Computed values

At the rev-vdW-DF2 level, CH3N(CH2)NH2* on Co(0001) shows a d_min(C–Co), adsorbate C to surface Co of 2.02 Å, a d_min(N–Co), adsorbate N to surface Co of 2.06 Å, a longest carbon-nitrogen bond length in the adsorbate of 1.48 Å and a r(N–N) within the adsorbate of 1.46 Å.